tetragonal ScCo2Ga2 in I4/mmm was studied in optB86b-vdW, where its DOS near EF (about ±0.2 eV) equals 0.660 states/eV per atom.
Mn3S2Te in P63mc was studied in DFT (r2SCAN), where its net magnetization equals 2.50 μB/atom.